* Ni31Cr in No. 139: DFT (r2SCAN) modulus of elasticity in shear 106 GPa, E-modulus 274 GPa
* calcium sulfate in No. 141: DFT (r2SCAN) modulus of elasticity in shear 35 GPa, E-modulus 91 GPa; vs experiment: CaSO4 (anhydrite, Cmcm): shear modulus = 34 GPa, Young's modulus = 79 GPa
* ZrV3O9 in Cc: r2SCAN+U modulus of elasticity in shear 24 GPa, E-modulus 59 GPa
* HfSnS3 in Pnma: r2SCAN+rVV10 modulus of elasticity in shear 21 GPa, E-modulus 53 GPa
* Ta2Nb3 in I4/mmm: DFT (r2SCAN) modulus of elasticity in shear 43 GPa, E-modulus 121 GPa
* InCu2La in No. 225: DFT (r2SCAN) modulus of elasticity in shear 24 GPa, E-modulus 65 GPa
* Ga3Fe3Mn2 in No. 8: DFT (r2SCAN) modulus of elasticity in shear 51 GPa, E-modulus 133 GPa
* orthorhombic copper germanium selenide: r2SCAN+rVV10 modulus of elasticity in shear 29 GPa, E-modulus 76 GPa
* MoTeSe in No. 62: r2SCAN+D4 modulus of elasticity in shear 28 GPa, E-modulus 68 GPa
* CsZn4B3O9 in No. 13: DFT (r2SCAN) modulus of elasticity in shear 27 GPa, E-modulus 72 GPa
* L21 InAu2Yb: DFT (PBEsol) modulus of elasticity in shear 22 GPa, E-modulus 62 GPa
* Th2MgGa2 in P4/mbm: DFT (r2SCAN) modulus of elasticity in shear 45 GPa, E-modulus 113 GPa
* In6PtSr in No. 123: r2SCAN+rVV10 modulus of elasticity in shear 24 GPa, E-modulus 63 GPa
* Sc3In5 in Cmmm: DFT (r2SCAN) modulus of elasticity in shear 38 GPa, E-modulus 95 GPa
* SnIn2Sc in No. 123: DFT (r2SCAN) modulus of elasticity in shear 19 GPa, E-modulus 51 GPa
* ordered In0.5Ga0.5N in No. 33: r2SCAN+rVV10 modulus of elasticity in shear 79 GPa, E-modulus 206 GPa